Q: What does r2SCAN meta-GGA give for TiMnAu4 [P4/mmm]?
A: The nearest neighbours (Mn–Au) is 2.79 Å and the nearest neighbours (Ti–Au) is 2.80 Å.

Q: What does r2SCAN+U give for ZnFeTi(PO4)3 [R3c, #161]?
A: The electron density of states mass is 15 m_e, the effective density of conduction states at 300 K is 1.5e+21 per cm³, the distance to the next conduction band of its spin is 0.06 eV, the hole mass is 3.0 m_e, the hole density of states mass is 3.3 m_e and the effective density of valence states at 300 K is 1.5e+20 per cm³.